ordered Ba0.5Ca0.5H2 (P4/nmm); HSEsol; formation energy from the elements: -0.62 eV per atom
Cu11MgHg6Sn5BTe24 (P1); HSEsol; formation energy from the elements: -0.25 eV per atom
Ag2PbO2 (C2/c); DFT-r2SCAN; formation energy from the elements: -0.63 eV per atom
Rh2TiGa (C2/m); DFT-PBEsol; formation energy from the elements: -0.84 eV per atom
Bi12MoO20 (I23); DFT-PBEsol; formation energy from the elements: -1.29 eV per atom
GaHf2TaO8 (Imm2); DFT-r2SCAN; formation energy from the elements: -3.19 eV per atom
SrPtHg3Te (Cmcm); DFT-r2SCAN; formation energy from the elements: -0.65 eV per atom
BaNd2CuO5 (P4/mbm); DFT-r2SCAN; formation energy from the elements: -2.86 eV per atom
ZrGeSb (P4/nmm); DFT-r2SCAN; formation energy from the elements: -0.65 eV per atom
BaPt2Sn (Pmmn); DFT-r2SCAN; formation energy from the elements: -0.82 eV per atom
Mg16Ti15OsO48 (R3); DFT-r2SCAN; formation energy from the elements: -3.12 eV per atom
BiTe2 (P-3m1); rev-vdW-DF2; formation energy from the elements: -0.09 eV per atom
Cu3Mg16O19 (P1); r²SCAN+U; formation energy from the elements: -2.66 eV per atom
Li2BeSiC2 (I-42d); DFT-r2SCAN; formation energy from the elements: -0.06 eV per atom
Ca6RuPd2 (P-62m); DFT-r2SCAN; formation energy from the elements: -0.28 eV per atom
CsAuGa2S4 (P2/m); r²SCAN+rVV10; formation energy from the elements: -0.85 eV per atom
NaSrBO3 (P21/c); DFT-r2SCAN; formation energy from the elements: -2.76 eV per atom
ThB2O5 (Pnc2); DFT-HSE06; formation energy from the elements: -3.03 eV per atom
Pr4Th3Ni3 (P63mc); DFT-r2SCAN; formation energy from the elements: -0.20 eV per atom
GdIn13Se21 (P3); r²SCAN+rVV10; formation energy from the elements: -0.75 eV per atom
Li2PbTeO6 (C2); r²SCAN+rVV10; formation energy from the elements: -1.51 eV per atom
ThOs2B2 (Fddd); DFT-r2SCAN; formation energy from the elements: -0.57 eV per atom
Be15Al2Si15P32 (P-4); LAK; formation energy from the elements: -0.46 eV per atom
β-Cu3Fe4V6O24; r²SCAN+U; formation energy from the elements: -1.92 eV per atom